Simulation summary

## orthorhombic SrI₂ (space group Pbca)
diffusion Monte Carlo on cohesion (with LDA's fixed nodes, against r2SCAN) results
DMC correction to the cohesive energy: 0.04 eV per atom

## monoclinic B₃N₃I₂ (space group Cm)
diffusion Monte Carlo on cohesion (with LDA's fixed nodes, against r2SCAN+rVV10) results
DMC correction to the cohesive energy: -0.11 eV per atom

## triclinic B₁₃As₃ (space group P1)
diffusion Monte Carlo on cohesion (with LDA's fixed nodes, against r2SCAN+rVV10) results
DMC correction to the cohesive energy: -0.21 eV per atom

## β-SrBr₂ (space group Fm-3m)
diffusion Monte Carlo on cohesion (with LDA's fixed nodes, against r2SCAN) results
DMC correction to the cohesive energy: 0.10 eV per atom

## trigonal SiB₂CS₂ (space group P3m1)
diffusion Monte Carlo on cohesion (with LDA's fixed nodes, against r2SCAN+rVV10) results
DMC correction to the cohesive energy: -0.12 eV per atom

## MgB7 (space group Amm2)
diffusion Monte Carlo on cohesion (with LDA's fixed nodes, against r2SCAN) results
DMC correction to the cohesive energy: -0.19 eV per atom

## monoclinic ordered MgSiAs₁.₅P₀.₅ (space group C2)
diffusion Monte Carlo on cohesion (with LDA's fixed nodes, against r2SCAN) results
DMC correction to the cohesive energy: -0.05 eV per atom

## rock-salt MgSe
diffusion Monte Carlo on cohesion (with LDA's fixed nodes, against r2SCAN) results
DMC correction to the cohesive energy: -0.04 eV per atom

## orthorhombic AlSbO₄ (space group Cmmm)
diffusion Monte Carlo on cohesion (with LDA's fixed nodes, against r2SCAN) results
DMC correction to the cohesive energy: 0.07 eV per atom

## triclinic Sr₂Sc₂B₄O₁₁ (space group P-1)
diffusion Monte Carlo on cohesion (with LDA's fixed nodes, against r2SCAN) results
DMC correction to the cohesive energy: -0.01 eV per atom

## B3 BeS
diffusion Monte Carlo on cohesion (with LDA's fixed nodes, against r2SCAN) results
DMC correction to the cohesive energy: -0.18 eV per atom

## orthorhombic ScClF₆ (space group Cmcm)
diffusion Monte Carlo on cohesion (with LDA's fixed nodes, against r2SCAN) results
DMC correction to the cohesive energy: -0.10 eV per atom

## trigonal NaLiBeS₂ (space group P3m1)
diffusion Monte Carlo on cohesion (with LDA's fixed nodes, against r2SCAN+rVV10) results
DMC correction to the cohesive energy: -0.17 eV per atom

## tetragonal ordered Ba₀.₈Sr₀.₂O (space group I4/m)
diffusion Monte Carlo on cohesion (with LDA's fixed nodes, against r2SCAN) results
DMC correction to the cohesive energy: -0.04 eV per atom

## MgAs2O6 (space group P-31m)
diffusion Monte Carlo on cohesion (with LDA's fixed nodes, against r2SCAN+rVV10) results
DMC correction to the cohesive energy: -0.04 eV per atom

## orthorhombic BaSi₂
diffusion Monte Carlo on cohesion (with LDA's fixed nodes, against r2SCAN+rVV10) results
DMC correction to the cohesive energy: -0.31 eV per atom